1. CuAl0.75In0.25S2 in I-42d, random alloy: r2SCAN meta-GGA mixing energy 7.6 meV/atom, interaction parameter 0.162 eV per shared site, density 3.85 g/cm³, volume above Vegard's law 0.0 %
2. CuGa0.25B0.75Se2 in I-42d, random alloy: r2SCAN meta-GGA mixing energy 22.2 meV/atom, interaction parameter 0.475 eV per shared site, density 5.68 g/cm³, volume above Vegard's law 0.1 %
3. Ga$_{0.75}$Fe$_{0.25}$N in No. 216, disordered solid solution: r2SCAN meta-GGA mixing energy 54.2 meV/atom, interaction parameter 0.578 eV per shared site, density 5.84 g/cm³, volume above Vegard's law 1.3 %
4. Co$_{2}$MnGe$_{0.25}$Sn$_{0.75}$ in No. 225, disordered solid solution: r2SCAN meta-GGA mixing energy 9.5 meV/atom, interaction parameter 0.203 eV per shared site, net spin moment 1.28 μB/atom, density 9.12 g/cm³, volume above Vegard's law 0.1 %